First-principles data

monoclinic Ni3IrGe2Si2 (No. 6) by PBE => N(E) within ~0.2 eV of EF 0.287 states/eV per atom
CrSi (P213) by PBE => N(E) within ~0.2 eV of EF 1.036 states/eV per atom
rhombohedral LiAsO3 (No. 160) by PBE+D3(BJ) (remark: doubtful) => unit-cell edge length c 8.038 Å
rhombohedral BiCuTe2 (No. 166) by PBEsol => V/N 25.7 Å³ per atom
tetragonal MoO2, uniaxial strain ∥ [110]: -3%, transverse dimensions constant by LDA => magnetization M 0.51 μB per atom
orthorhombic BaSi6N8 (No. 44), +1.8% shear deformation between [001] and [010] by r²SCAN => conduction-band effective mass 1.11 mₑ
trigonal Ga3As2Sb (No. 156), at the lattice parameters of In3As2Sb by PBEsol => C44 24.51 GPa
trigonal Hf2SSe3 (No. 156) by MACE-MPA-0+D3(BJ) (machine-learned potential) => V/N 23.3 Å³ per atom
orthorhombic Zn2Ta (No. 65), uniaxial strain ∥ [001]: -1.6% by PW91 => N(E) within ~0.2 eV of EF 0.291 states/eV per atom
rhombohedral Zr4Nd3LaO14 (No. 166), (11-20) in-plane biaxial strain of -3% by PBEsol => magnetization M 0.41 μB per atom
cubic InN (No. 216) by PBE+D3(BJ) => calculated band gap Eg 0.00 eV; vs expt.: band gap 0.61 eV (zincblende, direct)
rhombohedral In2NAs (No. 160) by PBEsol => lattice constant a 3.861 Å, unit-cell edge length c 19.78 Å, density 6.216 g/cm³, mean NN distance 2.290 Å
tetragonal CrMgBa2O6 (No. 123) by PBEsol => V/N 12.6 Å³ per atom
monoclinic AlIn3N4 (No. 6), at the lattice parameters of Ga3AlN4 by PBE => hole effective mass mh* harmonically averaged over directions 0.402 mₑ
W3Re (Pm-3n), -3% biaxial strain in the (001) plane by EAM (force field) => V/N 15.0 Å³ per atom
famatinite-type AlGa3As4, uniaxial strain ∥ [100]: +3% by PBEsol+D3 => hole effective mass mh* harmonically averaged over directions 0.108 mₑ, strain-induced change in total energy 4.893 meV atom⁻¹, σ_uniaxial (tensile > 0) 2.349 GPa